Calculated properties

1. amorphous In-Zn oxide (In:Zn = 2:1), O atom (bonded to 2 In and 2 Zn; 3.05 Å from the defect) at interstitial H (charge +1; as a hydroxyl; nearest metals Zn at 2.3 Å, In at 2.6 Å, In at 2.7 Å, In at 2.8 Å and In at 3.0 Å): DFT-r2SCAN (remark: such values missed their lab check; a learned potential made the glass) ¹⁷O quadrupolar coupling constant C_Q -3.20 MHz, η (EFG) 0.50
2. otherwise clean GaAs(110) surface, reaction AsH3(g) + Cl* → AsH2* + HCl(g) (exchange with a surface group; the molecule's H atom bonds to the surface group's Cl atom, and the rest of the molecule stays on the surface) at a surface Ga atom, H bonded to a neighbouring As, A = 1.35 nm² per cell: transition-state theory on rev-vdW-DF2//r2SCAN+rVV10 (remark: not checked against measurements; the barrier may be largely the molecule's release from another site; the products lie above the transition state) common logarithm of the barrier-crossing frequency per free site, in s⁻¹, from the gas at 1 Torr and 400 °C -2.0, common logarithm of the barrier-crossing frequency per free site, in s⁻¹, from the gas at 1 Torr and 550 °C -1.2, common logarithm of the barrier-crossing frequency per free site, in s⁻¹, from the gas at 1 Torr and 700 °C -0.6, log10 of the rate constant in s⁻¹ from the adsorbed state at 400 °C 3.9, log10 of the rate constant in s⁻¹ from the adsorbed state at 550 °C 5.4, log10 of the rate constant in s⁻¹ from the adsorbed state at 700 °C 6.5
3. TiN [Fm-3m], C trapped at a vacancy of Ti, C next to 1 N, host N displaced off the lattice sites, including the vacancy's formation, C taken from CH4 with release of H2, removed Ti referred to the pure element: RPBE on rescaled r2SCAN geometries (remark: not checked against measurements) E_sol (no ZPE) 8.44 eV, solution energy with zero-point vibrational energy (ZPVE) evaluated at the r2SCAN level 7.94 eV
4. hafnium(IV) oxide [Pca2_1], Zr substitutional on Hf paired with a Zr substitutional on Hf, charge -1, spin 1/2, about C1 symmetry, nucleus: O with 1 Hf at 2.03 Å and 2 Zr at 2.08 to 2.12 Å, 2.12 Å from the atom with the most spin: DFT-HSE06 (remark: the electron may be partly the host's own) smallest-magnitude principal value of the ¹⁷O hyperfine tensor 1.39 MHz, oxygen-17 hyperfine interaction tensor eigenvalue with the middle absolute value 5.39 MHz, ¹⁷O principal hyperfine coupling constant (largest in magnitude) 7.17 MHz, core spin-polarisation contribution to A_iso(¹⁷O) -0.85 MHz
5. titanium carbosilicide [P6_3/mmc], Fe at an interstitial site: optB86b-vdW on r2SCAN geometries local magnetic moment on Fe 0 Bohr magnetons
6. thermal ALD of ZrSi2 on Si-terminated ZrSi2(021) (axes c < a < b) from ZrCpCl3, then SiCl4, then H2, doses: 10 Pa for 2 s then 100 Pa for 10 s then 100 Pa for 10 s, with 5 s purges: a mean-field microkinetic model on RPBE//rev-vdW-DF2 (worse than guessing on published processes) (remark: this model missed its lab check; the model has no sink for the precursor's carbon, so any that stays limits growth; some by-products' volatility is assumed; no growth of ZrSi2; that may be false, as this functional puts deposition too far uphill) net Si atom uptake per ALD cycle at 400 °C 0.00 atoms/nm², net Zr atom uptake per ALD cycle at 400 °C 0.00 atoms/nm²
7. initially clean Pd(111) after adsorption of 11.4 O atoms per nm², reaction 1/2 O2(g) → O(surface), in-plane supercell area: 0.79 nm2: r2SCAN+rVV10 (remark: this method missed its lab check; a rebuilt layer, which a real surface needn't reach; its electronic state is in doubt; r2SCAN+rVV10's magnetism here may be an artefact) mean ΔE_rxn from zero up to this coverage -0.98 eV, mean reaction energy between 7.6 nm⁻² and this coverage -0.72 eV
8. SiH3SiH2 adsorbed on Ru(10-15) precovered with 2.4 Me-amd per nm², 1.69 nm² cell, Me-amd: N,N'-dimethylacetamidinate: RPBE//rev-vdW-DF2 (remark: the same calculation in rev-vdW-DF2 missed its lab check on clean surfaces; an adsorbate has partly split; an adsorbed state may be short-lived; the clean surface was searched harder than the layer; the clean surface's cell may differ in width) adsorption energy relative to that on the clean surface (positive = destabilized) 1.59 eV